First-principles data

hexagonal GaLa₃MnS₇ in P6₃, hexagonal was studied in DFT (r2SCAN), where its rms atomic displacement of lanthanum per Cartesian direction at 298 K equals 0.094 angstrom, its rms atomic displacement of manganese per Cartesian direction at 298 K equals 0.102 angstrom, its rms atomic displacement of gallium per Cartesian direction at 298 K equals 0.093 angstrom and its rms atomic displacement of sulfur per Cartesian direction at 298 K equals 0.095 angstrom.
Within r2SCAN+rVV10, CuSbS3 in R-3 is found to have an rms atomic displacement of copper per Cartesian direction at 298 K of 0.122 angstrom, an rms atomic displacement of antimony per Cartesian direction at 298 K of 0.105 angstrom and an rms atomic displacement of sulfur per Cartesian direction at 298 K of 0.109 angstrom.
NaAu(SO4)2 in P21/c was studied in DFT (r2SCAN), where its rms atomic displacement of sodium per Cartesian direction at 298 K equals 0.212 angstrom, its rms atomic displacement of gold per Cartesian direction at 298 K equals 0.118 angstrom, its rms atomic displacement of sulfur per Cartesian direction at 298 K equals 0.123 angstrom and its rms atomic displacement of oxygen per Cartesian direction at 298 K equals 0.149 angstrom.
orthorhombic K₂MnSe₂ in Ibam, orthorhombic was studied in r2SCAN+rVV10, where its rms atomic displacement of potassium per Cartesian direction at 298 K equals 0.156 angstrom, its rms atomic displacement of manganese per Cartesian direction at 298 K equals 0.125 angstrom and its rms atomic displacement of selenium per Cartesian direction at 298 K equals 0.139 angstrom.
Within r2SCAN+rVV10, rhombohedral perovskite Cl₃CsGe is found to have an rms atomic displacement of cesium per Cartesian direction at 298 K of 0.200 angstrom, an rms atomic displacement of germanium per Cartesian direction at 298 K of 0.137 angstrom and an rms atomic displacement of chlorine per Cartesian direction at 298 K of 0.208 angstrom.
Within DFT (r2SCAN), La3Gd5O12 in I212121 is found to have an rms atomic displacement of lanthanum per Cartesian direction at 298 K of 0.072 angstrom, an rms atomic displacement of gadolinium per Cartesian direction at 298 K of 0.066 angstrom and an rms atomic displacement of oxygen per Cartesian direction at 298 K of 0.083 angstrom.
Within r2SCAN+rVV10, GaS in R3m is found to have an rms atomic displacement of gallium per Cartesian direction at 298 K of 0.100 angstrom and an rms atomic displacement of sulfur per Cartesian direction at 298 K of 0.098 angstrom.
Within DFT (r2SCAN), SrPdZn in Pnma is found to have an rms atomic displacement of strontium per Cartesian direction at 298 K of 0.105 angstrom, an rms atomic displacement of palladium per Cartesian direction at 298 K of 0.113 angstrom and an rms atomic displacement of zinc per Cartesian direction at 298 K of 0.113 angstrom.
Within DFT (r2SCAN), alpha-O₃SiSr is found to have an rms atomic displacement of strontium per Cartesian direction at 298 K of 0.082 angstrom, an rms atomic displacement of silicon per Cartesian direction at 298 K of 0.072 angstrom and an rms atomic displacement of oxygen per Cartesian direction at 298 K of 0.095 angstrom.
orthorhombic Ir₂Ni in Immm, orthorhombic was studied in DFT (r2SCAN), where its rms atomic displacement of nickel per Cartesian direction at 298 K equals 0.064 angstrom and its rms atomic displacement of iridium per Cartesian direction at 298 K equals 0.051 angstrom.
hR24-WB3 in R-3m was studied in DFT (r2SCAN), where its rms atomic displacement of tungsten per Cartesian direction at 298 K equals 0.040 angstrom and its rms atomic displacement of boron per Cartesian direction at 298 K equals 0.057 angstrom.
rhombohedral CdGaPS in R3m, rhombohedral was studied in DFT (r2SCAN), where its rms atomic displacement of cadmium per Cartesian direction at 298 K equals 0.118 angstrom, its rms atomic displacement of gallium per Cartesian direction at 298 K equals 0.092 angstrom, its rms atomic displacement of phosphorus per Cartesian direction at 298 K equals 0.088 angstrom and its rms atomic displacement of sulfur per Cartesian direction at 298 K equals 0.103 angstrom.
Within r2SCAN+rVV10, cubic Ca₃Cl₃P is found to have an rms atomic displacement of calcium per Cartesian direction at 298 K of 0.098 angstrom, an rms atomic displacement of phosphorus per Cartesian direction at 298 K of 0.083 angstrom and an rms atomic displacement of chlorine per Cartesian direction at 298 K of 0.147 angstrom.
Within DFT (r2SCAN), monoclinic BaCClNS in P2₁/m, monoclinic is found to have an rms atomic displacement of barium per Cartesian direction at 298 K of 0.122 angstrom, an rms atomic displacement of carbon per Cartesian direction at 298 K of 0.130 angstrom, an rms atomic displacement of nitrogen per Cartesian direction at 298 K of 0.152 angstrom, an rms atomic displacement of sulfur per Cartesian direction at 298 K of 0.143 angstrom and an rms atomic displacement of chlorine per Cartesian direction at 298 K of 0.134 angstrom.
Within r2SCAN+U, Sr6UO8 in Fm-3m is found to have an rms atomic displacement of strontium per Cartesian direction at 298 K of 0.086 angstrom, an rms atomic displacement of uranium per Cartesian direction at 298 K of 0.062 angstrom and an rms atomic displacement of oxygen per Cartesian direction at 298 K of 0.089 angstrom.
Sr2CuGaO3S in P4/nmm was studied in DFT (r2SCAN), where its rms atomic displacement of strontium per Cartesian direction at 298 K equals 0.077 angstrom, its rms atomic displacement of copper per Cartesian direction at 298 K equals 0.126 angstrom, its rms atomic displacement of gallium per Cartesian direction at 298 K equals 0.064 angstrom, its rms atomic displacement of oxygen per Cartesian direction at 298 K equals 0.087 angstrom and its rms atomic displacement of sulfur per Cartesian direction at 298 K equals 0.085 angstrom.
Within r2SCAN+rVV10, InCrSe3 in Pnma is found to have an rms atomic displacement of indium per Cartesian direction at 298 K of 0.129 angstrom, an rms atomic displacement of chromium per Cartesian direction at 298 K of 0.101 angstrom and an rms atomic displacement of selenium per Cartesian direction at 298 K of 0.114 angstrom.
Within r2SCAN+rVV10, orthorhombic I₃Np in Cmcm, orthorhombic is found to have an rms atomic displacement of neptunium per Cartesian direction at 298 K of 0.116 angstrom and an rms atomic displacement of iodine per Cartesian direction at 298 K of 0.124 angstrom.
rhombohedral CeLa₃Rb₄Se₈ in R-3m, rhombohedral was studied in r2SCAN+rVV10, where its rms atomic displacement of rubidium per Cartesian direction at 298 K equals 0.133 angstrom, its rms atomic displacement of lanthanum per Cartesian direction at 298 K equals 0.097 angstrom, its rms atomic displacement of cerium per Cartesian direction at 298 K equals 0.096 angstrom and its rms atomic displacement of selenium per Cartesian direction at 298 K equals 0.105 angstrom.
Within r2SCAN+rVV10, monoclinic AsBa₂BiZn in P2₁/m, monoclinic is found to have an rms atomic displacement of barium per Cartesian direction at 298 K of 0.124 angstrom, an rms atomic displacement of zinc per Cartesian direction at 298 K of 0.127 angstrom, an rms atomic displacement of bismuth per Cartesian direction at 298 K of 0.120 angstrom and an rms atomic displacement of arsenic per Cartesian direction at 298 K of 0.116 angstrom.
Within DFT (r2SCAN), Ni3Sn4 in R-3m is found to have an rms atomic displacement of nickel per Cartesian direction at 298 K of 0.083 angstrom and an rms atomic displacement of tin per Cartesian direction at 298 K of 0.082 angstrom.
orthorhombic AsKLi₂ in Pmmn, orthorhombic was studied in DFT (r2SCAN), where its rms atomic displacement of potassium per Cartesian direction at 298 K equals 0.167 angstrom, its rms atomic displacement of lithium per Cartesian direction at 298 K equals 0.143 angstrom and its rms atomic displacement of arsenic per Cartesian direction at 298 K equals 0.121 angstrom.
Ni2GaO4 in Fd-3m was studied in r2SCAN+U, where its rms atomic displacement of nickel per Cartesian direction at 298 K equals 0.063 angstrom, its rms atomic displacement of gallium per Cartesian direction at 298 K equals 0.067 angstrom and its rms atomic displacement of oxygen per Cartesian direction at 298 K equals 0.081 angstrom.
tetragonal Bi₂CoTi₄ in I4/mcm, tetragonal was studied in DFT (r2SCAN), where its rms atomic displacement of titanium per Cartesian direction at 298 K equals 0.082 angstrom, its rms atomic displacement of cobalt per Cartesian direction at 298 K equals 0.091 angstrom and its rms atomic displacement of bismuth per Cartesian direction at 298 K equals 0.083 angstrom.